DFT results

formula, symmetry, functional, result
Ta2V3Si, P63/mmc, r²SCAN, superconducting gap variation over the Fermi surface (r2SCAN) 36 %; clean-limit coherence length (r2SCAN) 21 nm; defect-free London length λL with the r2SCAN functional 78 nm; λ × mean-squared phonon energy 463.7 meV²; r2SCAN logarithmically averaged phonon energy ħω_log 19.2 meV
Nb2N, P-3m1, r²SCAN, superconducting gap variation over the Fermi surface (r2SCAN) 52 %; clean-limit coherence length (r2SCAN) 195 nm; defect-free London length λL with the r2SCAN functional 42 nm; λ⟨ω²⟩ (r2SCAN) 663 meV²; electron-phonon-coupling-weighted log-average phonon energy 25.3 meV
Ti8N2H, C2/m, r²SCAN, superconducting gap variation over the Fermi surface (r2SCAN) 65 %; clean-limit coherence length (r2SCAN) 159 nm; defect-free London length λL with the r2SCAN functional 96 nm; λ⟨ω²⟩ (r2SCAN) 382 meV²; r2SCAN logarithmically averaged phonon energy ħω_log 20.1 meV; pair-breaking current density in the absence of defects 6.9 MA/cm²
Zr8C2N3, C2/m, r²SCAN, superconducting gap variation over the Fermi surface (r2SCAN) 29 %; clean-limit coherence length 215 nm; defect-free London length λL with the r2SCAN functional 86 nm; λ⟨ω²⟩ (r2SCAN) 544 meV²; r2SCAN logarithmically averaged phonon energy ħω_log 24.7 meV
YRuB2, Pnma, r²SCAN, superconducting gap variation over the Fermi surface (r2SCAN) 45 %; clean-limit coherence length 4.6 nm; defect-free London length λL with the r2SCAN functional 138 nm; λ⟨ω²⟩ (r2SCAN) 1566 meV²; r2SCAN logarithmically averaged phonon energy ħω_log 25.5 meV
Li5Sn, P6/mmm, r²SCAN, superconducting gap variation over the Fermi surface (r2SCAN) 54 %; clean-limit coherence length (r2SCAN) 340 nm; defect-free London length λL with the r2SCAN functional 54 nm; λ⟨ω²⟩ (r2SCAN) 343 meV²; r2SCAN logarithmically averaged phonon energy ħω_log 17.8 meV
Y3Au7Ga4, C2/m, r²SCAN, superconducting gap variation over the Fermi surface (r2SCAN) 37 %; clean-limit coherence length (r2SCAN) 170 nm; defect-free London length λL with the r2SCAN functional 72 nm; λ × mean-squared phonon energy 72.8 meV²; r2SCAN logarithmically averaged phonon energy ħω_log 5.9 meV
Zr8O2N3, C2/m, r²SCAN, superconducting gap variation over the Fermi surface (r2SCAN) 33 %; clean-limit coherence length (r2SCAN) 84 nm; defect-free London length λL with the r2SCAN functional 90 nm; λ⟨ω²⟩ (r2SCAN) 603 meV²; r2SCAN logarithmically averaged phonon energy ħω_log 25.8 meV; pair-breaking current density in the absence of defects 14.8 MA/cm²